AgINb₃O₂₈Y₁₁ (No. 3) by HSE => net spin moment 0.00 μB/atom
KLaNb₄O₁₂ (No. 38) by r²SCAN => net spin moment 0.00 μB/atom
CuKPRb (No. 57) by r2SCAN+rVV10 => net spin moment 0.00 μB/atom
Ni27Au14Ge10 (P-3) by r²SCAN (remark: the magnetic order is undecided) => net spin moment 0.03 μB/atom
CaLiPd (No. 129) by r²SCAN => net spin moment 0.00 μB/atom
La₂N₉Ti₂Zr₄ (No. 12) by r²SCAN => net spin moment 0.00 μB/atom
Ag₂Hg₇Nb₂Pb₅S₄ (No. 6) by r²SCAN => net spin moment 0.00 μB/atom
GeN₄SnZn₂ (No. 7) by r2SCAN+rVV10 => net spin moment 0.00 μB/atom
Hf₂LuN₈Ta₄ (No. 63) by r²SCAN => net spin moment 0.00 μB/atom
BeO₆V₂ (No. 142) by GGA-PBEsol => net spin moment 0.00 μB/atom
Ni8Cu3In4Sn4 (Amm2) by r²SCAN => net spin moment 0.00 μB/atom
HfSbY (No. 139) by r²SCAN (remark: the magnetic order is undecided) => net spin moment 0.08 μB/atom
BaW3N6 (P-62m) by r²SCAN (remark: the magnetic order is undecided) => net spin moment 0.00 μB/atom
S₃Se₂SnSr₄ (No. 44) by r²SCAN => net spin moment 0.00 μB/atom
La15ReO16Se4S8 (Pmm2) by r²SCAN => net spin moment 0.00 μB/atom
Li₅Nb₈O₁₆ (No. 164) by r²SCAN (remark: the magnetic order is undecided) => net spin moment 0.04 μB/atom
GaN₃Ti₄ (No. 194) by r²SCAN => net spin moment 0.00 μB/atom
Hf6IrGa2 (P-62m) by r²SCAN => net spin moment 0.00 μB/atom
Hf3Bi2 (I4/mmm) by optB86b-vdW => net spin moment 0.00 μB/atom
CoFeSi₂ (No. 4) by r²SCAN => net spin moment 0.26 μB/atom
AlF₃₂Ga₆In₈Mo (No. 1) by r²SCAN (remark: the magnetic order is undecided) => net spin moment 0.06 μB/atom
Ba₃Ge₄Te (No. 140) by r2SCAN+rVV10 => net spin moment 0.00 μB/atom
FNb₇S₁₂ (No. 157) by r2SCAN+rVV10 => net spin moment 0.00 μB/atom
NO₃Zr₈ (No. 12) by r²SCAN => net spin moment 0.00 μB/atom